Computed values

- orthorhombic NbPdSi (010) surface (Pnma, #62), 5.6 Å thick: optB88-vdW (remark: doubtful: it includes the strain energy of another functional's geometry) surface energy 2.40 J/m2
- orthorhombic La3ZnO6 (Cmc21, #36), neutral La monovacancy (VLa) (site 1 of 2), 40-atom simulation cell: HSE density of states within about 0.4 eV of the Fermi level 0.630 states/eV per atom
- MgCd2ZnS4 (R3m), neutral Zn-on-Mg antisite, 32-atom cell, from the pure elements: HSE (remark: doubtful: it includes the strain energy of another functional's geometry) formation energy 1.26 eV
- LaAu2Ge2 (P4/nmm): r²SCAN lattice constant a 4.497 Å, lattice constant c 10.42 Å
- tetragonal La8As5P (I-4, #82), Zr substitutional on La (ZrLa) (9-fold site), 1 in every 16 substituted: GGA-PBEsol density of states within about 0.4 eV of the Fermi level 0.800 states/eV per atom
- monoclinic Y6BS5 (C2/m, #12): r²SCAN density of states within about 0.4 eV of the Fermi level 0.314 states/eV per atom
- orthorhombic Sr4TiCoO8 (Cmmm, #65), N substitutional on O (NO) (next to 1 Co), 1 in every 16 substituted: HSE substitution energy 4.37 eV
- BaIn4Ge2 (P42/mnm): r2SCAN+SOC density of states within about 0.4 eV of the Fermi level 0.449 states/eV per atom